First-principles data

BiSc3Ti5O16 [C2/m]
functional: r²SCAN
remark: without LO-TO splitting
highest optical phonon frequency at Γ: 827 cm^-1

rhombohedral LaAlO3 [R-3c]
functional: HSE
remark: without LO-TO splitting
highest optical phonon frequency at Γ: 771 cm^-1

olivine-type BeAl2O4
functional: r²SCAN
remark: without LO-TO splitting
highest optical phonon frequency at Γ: 974 cm^-1

Sc2GeO5 [Cmcm]
functional: r²SCAN
remark: without LO-TO splitting
highest optical phonon frequency at Γ: 783 cm^-1